First-principles data

HSE06 on r2SCAN geometries gives an O atom (bonded to 1 In, 1 Ga and 2 Zn; 2.88 Å from the defect) at an O vacancy (charge +2; the missing O was bonded to 1 In, 1 Ga and 1 Zn; nearest metals In at 2.5 Å, Zn at 2.7 Å, Ga at 2.8 Å, Zn at 3.0 Å and In at 3.1 Å) in reduced-density amorphous InGaZnO4 (ρ = 5.24 g cm⁻³) (remark: such values missed their lab check; a learned potential made the glass) a quadrupole coupling C_Q of ¹⁷O of -3.88 MHz.

LAK gives CaAgBi (#194) (crystal structure from r2SCAN) (remark: without dispersion, so weakly bound layers or chains may lie too far apart; its Fermi surface is small, so slight doping could change this greatly) a product ρλ of resistivity and mean free path (constant mean free path, along a) of 438 ×10⁻¹⁶ Ω m², a product ρλ of resistivity and mean free path (constant mean free path, along c) of 1250 ×10⁻¹⁶ Ω m² and a product ρλ of resistivity and mean free path (constant mean free path, from the conductivity's mean over directions) of 559 ×10⁻¹⁶ Ω m².

HSE06 hybrid DFT gives the Os_Al defect in sapphire (Al2O3) (N↑ − N↓ equivalent to 2 μB at q = +3 and 3 μB at q = +2) (remark: such values missed their lab check) an emission width at 0 K (electron capture at charge +3) of 0.72 eV.

r2SCAN+rVV10 gives initially unpassivated molybdenum (100) surface with chlorine adsorbed to an areal density of 20.2 atoms/nm² (0.79 nm² surface cell) (remark: a rebuilt layer, which a real surface needn't reach; r2SCAN+rVV10's magnetism here may be an artefact) a number of broken back bonds in the cell of 22.

transition-state theory on rev-vdW-DF2//r2SCAN+rVV10 predicts that the reaction HfCp(NMe2)3 → Hf(C5H5)(NMe2)2* + NMe2* (HfCp(NMe2)3 = (cyclopentadienyl)tris(dimethylamido)hafnium) at a full inhibitor layer of benzaldehyde (bound by benzaldehyde → C7H5O* + ½ H2; 2.5 per nm²) on bare Ru(0001) (1.57 nm² cell, gas at 10 Pa) (remark: not checked against measurements; no saddle was found; the inhibitors move aside, over an unknown barrier; the product can fall back, so it assumes a further step that takes 1 s; the products lie above the transition state; with estimated vibrations) has a log10 of the net rate per site in s⁻¹, ignoring competing reactions (150 °C) of -38.9, a log10 of the net rate per site in s⁻¹, ignoring competing reactions (250 °C) of -35.4 and a log10 of the net rate per site in s⁻¹, ignoring competing reactions (350 °C) of -33.0.

r2SCAN+rVV10 gives the reaction MoOF4 → MoOF3* + F* (opening one of the surface's Si-Si bonds) on Si(100)-(2×1), with one H on each dimer atom (1.18 nm² cell) a length of the new Mo-Si bond in the product of 2.60 Å and a length of the new F-Si bond in the product of 1.62 Å.

rev-vdW-DF2//r2SCAN+rVV10 gives 1,3-cyclohexadiene adsorbed on α-cristobalite SiO2(101) with 4.9 single silanols per nm² (coverage 0.61 per nm², intact) (remark: the same calculation in r2SCAN+rVV10 missed its lab check) an adsorption energy (negative if bound) of -0.53 eV.

transition-state theory on r2SCAN+rVV10 gives tetrakis(dimethylamido)hafnium adsorbed on a full inhibitor layer of butylphosphonic acid (bound by BuPO3H2 + OH* → PC4H10O3* + H2O; 5.6 per nm²), less one molecule per cell, on model native oxide of Cu: Cu2O(100), bridging OH coverage 5.6 per nm² (1.43 nm² supercell) (remark: not checked against measurements; the reference layer relaxed to a lower form; with estimated vibrations) a log10 of the rate constant of molecular desorption in s⁻¹ (150 °C) of 11.8.

LAK on r2SCAN geometries gives a Zn atom (neighbours O at 1.91, 1.95 and 2.00 Å; H at 1.70 Å; nearest metal Ga at 2.85 Å; 1.7 Å from the defect) at an O vacancy holding one H (charge +1; as H on metal; the missing O was bonded to 1 Ga and 3 Zn; nearest metals Zn at 1.7 Å, Zn at 1.9 Å, Zn at 2.1 Å, Ga at 2.7 Å and In at 3.5 Å) in amorphous In-Ga-Zn-O (In:Ga:Zn = 1:2:1) (remark: such values missed their lab check; a learned potential made the glass) a quadrupole coupling C_Q of ⁶⁷Zn of 19.4 MHz and a field-gradient asymmetry η of 0.84.

LAK + Boltzmann transport with a constant mean free path gives K2SrIn7 (#63) (r²SCAN geometry, a < b < c setting) (remark: the same calculation in r2SCAN missed its lab check) an ordinary weak-field Hall coefficient at 295 K (negative if electron-like) (field along a) of -6.98 ×10⁻¹⁰ m³/C, an ordinary weak-field Hall coefficient at 295 K (negative if electron-like) (field along b) of 12.8 ×10⁻¹⁰ m³/C, an ordinary weak-field Hall coefficient at 295 K (negative if electron-like) (field along c) of 13.0 ×10⁻¹⁰ m³/C and an ordinary weak-field Hall coefficient at 295 K (negative if electron-like) (averaged over directions) of 6.27 ×10⁻¹⁰ m³/C.

RPBE//rev-vdW-DF2 gives the splitting of surface-bound Mo(NH3)Cl into surface-bound Mo(NH2)Cl and one hydrogen adatom on the (001) face of beta-Mo2N terminated by molybdenum and nitrogen (remark: this method puts whole depositions too far uphill; the program warned about an electronic state) a reaction energy (each species adsorbed separately) of -0.79 eV.

r2SCAN+rVV10 gives ferroelectric t-BaTiO3(001) (P4mm) between (001)-oriented chromium plates with no voltage across them (16 cation planes thick, ending in TiO2 below and BaO above, bcc Cr strained to fit the film, single domain, polarized away from the top interface, reached by spontaneous reversal from the opposite polarity, planes counted from the interface that the polarization points away from) (remark: not checked against measurements) a density of states at the Fermi level in cation plane 7 of 0.0037 per eV per cation, a density of states at the Fermi level in cation plane 8 of 0.23 per eV per cation, a density of states at the Fermi level in cation plane 9 of 0.0026 per eV per cation, a density of states at the Fermi level in cation plane 10 of 0.18 per eV per cation, a density of states at the Fermi level in cation plane 11 of 0.0022 per eV per cation and a density of states at the Fermi level in cation plane 12 of 0.17 per eV per cation.

r2SCAN+rVV10 gives the reaction B-N + NH3 → B-NH2 + H-N of one molecule with one B-N bond in amorphous SiBCN with 8% H (modelled as Si28B24N54C8H10) (mean over 3 typical bonds) (remark: barely checked against measurements; the glass is a bond-switching model; this glass's gap and easiest reactions may be those of defects; probably about 0.2 eV too low, to judge by coupled cluster on molecules; at some sites the attacked bond doesn't fully break) a transition-state energy (relative to the free gas and the empty glass) of 1.64 eV.

r2SCAN meta-GGA predicts that the Zr_Ru defect in B2 RuAl (#221) (remark: not checked against measurements) has an isotropic principal value of the elastic dipole (positive if it expands the crystal) of 14.7 eV.

ωB97X-D3(BJ) gives gaseous WCl2Br2⁺ (doublet, cation of: dibromodichlorotungsten) a Hirshfeld charge on the W atom of 0.57 e, a Hirshfeld charge on each Cl atom of 0.07 e, a Hirshfeld charge on each Br atom of 0.14 e, a Hirshfeld spin population on the W atom of 0.71, a Hirshfeld spin population on each Cl atom of 0.06 and a Hirshfeld spin population on each Br atom of 0.08.

RPBE on rescaled r2SCAN geometries predicts that a free-standing (100) nanofilm (thickness 0.72 nm) of Cu (#225) (4 atomic layers thick, top surface covered by an ordered oxygen overlayer at 7.8 atoms nm⁻², T = 300 K, current ∥ [001]) (remark: not checked against measurements) has a ballistic conductance per width (Fermi level shifted by -0.2 eV) of 5.39 G₀/nm, a ballistic conductance per width (Fermi level shifted by -0.1 eV) of 5.87 G₀/nm, a ballistic conductance per width (Fermi level shifted by +0.1 eV) of 7.15 G₀/nm and a ballistic conductance per width (Fermi level shifted by +0.2 eV) of 7.62 G₀/nm.